DFT results

HISS gives magnesium substituting for titanium in rutile (titanium dioxide) (net spin 0 μB at charge 0 and 1 μB at charge -1, in a metastable form at charge -1) (remark: the same atoms are lower as another defect; one charge is never the lowest (negative U); depends on the cell's size) a configuration coordinate displacement ΔQ for the 0/-1 transition of 1.44 amu^½ Å and a maximum atomic displacement between charge states 0 and -1 of 0.13 Å.

ωB97M-V/C-PCM//B3LYP-D4 gives the wet-etch step in which HF in water breaks the Si-Ge bond of the SiGe cluster model SiH(GeH3)F-GeH3 (3 further explicit waters, etchant at 1 mol/L, associative path) (remark: this method missed its lab check; in ωB97M-V/SMD it lies below a neighboring minimum, so is no barrier from that side) a ΔG‡(TS1) vs. separated reactants (Si–F formation + H transfer, 25 °C) of 39.1 kJ mol⁻¹ and a relative Gibbs energy of the third transition state (hydrogen transfer, 25 °C, separated reactants = 0) of 58.1 kJ mol⁻¹.

r2SCAN+rVV10//rev-vdW-DF2 predicts that AlH(N(CH3)3) adsorbed on Al/Cu-terminated η2-CuAl(001) (axes b < c < a) (remark: the same calculation in rev-vdW-DF2 missed its lab check) has a ΔE_f [Al(s), CH4(g), NH3(g), H2(g) reference] of 1.54 eV.

r2SCAN+rVV10 gives CoCp2 adsorbed on hydroxylated bixbyite In2O3(111), with 3.4 bridging OH per nm² (coverage 0.56 per nm², intact) (remark: not checked against measurements; the gap nearly closes, so it's sensitive to the cell and method) an E_slab+ads − E_slab − E_ads,free of -1.09 eV.

r²SCAN predicts that cobalt substituting for gold in AuAl2 (purple plague) (space group Fm-3m, cubic) (rich limits set by the pure elements or spontaneous vacancies, ignoring other compounds) (remark: not checked against measurements) has a Co impurity formation energy in the Au-rich limit, referenced to bulk Co of 0.64 eV and a Co impurity formation energy in the Al-rich limit, referenced to bulk Co of -0.81 eV.

harmonic transition-state theory on r2SCAN+rVV10//rev-vdW-DF2 predicts that the reaction AlCl3* → AlCl2* + Cl* on Al-terminated γ-TiAl(110) precovered with 3.7 CH3CH(CH3)O per nm² (1.37 nm² cell) (remark: the same calculation in rev-vdW-DF2 missed its lab check on clean surfaces' barriers; the layer rearranges into a higher form than its reference, and a lower one may exist; the search may have missed a lower arrangement of the layer; any barrier to entering the layer is left out; no saddle, as the path falls straight to the products; the slab's lower magnetic state isn't used; may be too fast, as any rise to the separated fragments isn't counted) has a log10(s_r) at 300 °C, with s_r the reactive sticking coefficient without blocking by the layer of 0.0.

r2SCAN with semicore states predicts that a Zn atom (bonded to 4 O at 1.92 to 2.06 Å) in amorphous Ga-Zn oxide (Ga:Zn = 1:5) (defect-free, quenched sample 3) (remark: such values missed their lab check; a learned potential made the glass) has a ⁶⁷Zn NMR quadrupolar coupling parameter C_Q of -23.2 MHz.

HSE06 on r2SCAN geometries gives KTaO3 (space group Pm-3m) (cubic perovskite structure, in shear on (001) along [110], other stresses relaxed) (remark: the same calculation in r2SCAN missed its lab check; in r2SCAN an instability sets in before the peak) a τ_ideal (est. at r2SCAN γ_peak) of 40.4 GPa.

r2SCAN+rVV10 predicts that the reaction O-H* + Si2Cl6 + NH3 → O-Si(SiCl3)Cl2* + NH3·HCl (first ligand exchange; SiCl3 = trichlorosilyl) on α-cristobalite SiO2(101) with a single-silanol density of 4.9 nm⁻² (1.63 nm² cell) has a zero-point correction to the co-adsorption energy of both molecules before reaction of 0.10 eV.

PBEsol predicts that the band of the antisymmetric Si-C stretch of C bonded to four Si (mixed with the rock of SiH2 bonded to C and Cl; the higher in wavenumber of 2 such; one mode per cell) at the reacting site after the step SiH2Cl2(g) → SiH2Cl* + Cl* (at the two atoms of one dimer (bare Si and bare C)) on Si (001) (2×1 phase, H-capped elsewhere) (2.4 nm² cell) (remark: the product may have lower forms) has an average length of the stretching bonds of 1.982 Å.

LAK + Landauer transport gives the Sn-doped Σ5 (001) twist grain boundary of fcc Ir (substituting for Ir, 2.71 solute atoms per nm²) (remark: the same calculation in r2SCAN missed its lab check on pure metals' clean boundaries; may not be converged) a segregation-induced change in GB specific resistance of 0.363 fΩ m², a RA of 0.987 fΩ m², an average electron reflection coefficient of 66.3 % and an areal Landauer conductance of 0.6717 ×10¹⁵ S/m².

r2SCAN+rVV10 predicts that Hf(NMe2)4 adsorbed on GaN(10-10), with one F on each top Ga and one H on each top N (coverage 1.01 per nm², intact) (remark: at best metastable, as a reacted form is lower in r2SCAN+rVV10) has a net Bader charge of the adsorbate of 0.28 e and an adsorption-induced change in vacuum level, ΔE_vac of -1.15 eV.

r2SCAN+rVV10 predicts that bare Ru(10-10) following nitrogen adsorption, 13.1 × 10¹⁴ cm⁻² N added (0.92 nm² cell) (remark: a rebuilt layer, which a real surface needn't reach; r2SCAN+rVV10's magnetism here may be an artefact) has a back-bond scission count per cell of 32.

r²SCAN predicts that an extra F atom in amorphous W4N (mean over cells, at the highest saddle of the easiest endless path) (remark: a learned potential made the glass) has a d_NN of F of 2.04 Å and a number of host atoms coordinating F of 3.3.

r²SCAN predicts that a Ga atom (neighbours O at 1.82, 1.87, 1.99, 2.01 and 2.03 Å; nearest metal In at 3.12 Å; 2.8 Å from the defect) at interstitial H (charge +1; as a hydroxyl; nearest metals Zn at 2.3 Å, In at 2.4 Å, Ga at 2.6 Å, In at 2.6 Å and Ga at 2.8 Å) in amorphous oxide with a metal composition of In:Ga:Zn = 1:2:1 (remark: such values missed their lab check; a learned potential made the glass) has a ⁷¹Ga quadrupole coupling C_Q (eQV_zz/h) of -20.5 MHz and a η (EFG) of 0.57.

LAK on r2SCAN geometries predicts that a Ga atom (neighbours O at 1.83, 1.84, 1.84 and 1.88 Å; nearest metal Ga at 2.77 Å; 2.72 Å from the defect) at an O vacancy holding one H (charge 0; as H on metal; the missing O was bonded to 2 In and 2 Zn; nearest metals Zn at 1.7 Å, Zn at 1.8 Å, Ga at 2.7 Å, In at 2.7 Å and Ga at 3.3 Å) in amorphous InGaZnO4 (cooled at 270 K/ps) (remark: a learned potential made the glass; it may ionize in a larger cell; this form is never the stable one in HSE06) has an integrated s spin density within the atom's PAW sphere of 0.005 electrons, a p-projected spin density integrated over the atomic PAW sphere of 0.004 electrons and a d contribution to the atomic spin moment inside the PAW sphere of 0.001 electrons.